Computed values

KNbSe₂ (Cm); r2SCAN+rVV10; formation enthalpy -1.17 eV atom⁻¹